Calculations on a surface Ir atom (bonded to 9 Ir, and to I of the adsorbate; level with the adsorbate-free surface's top heavy atom; one of 6 alike) beside reacted SiH2I2 (split into SiH (on Ir), H (on Ir) and 2 × I (on Ir)) on pristine Ir(111) (coverage 0.98 per nm²) with PBEsol ΔSCF on r2SCAN+rVV10 geometries (remark: its lab check passed, but had no case like this; other products may be lower) yield an Ir 4f7/2 core-level binding energy relative to EF (calibrated against one experimental peak) of 60.47 eV and a ΔEB(Ir 4f7/2) relative to the substrate line of -0.34 eV.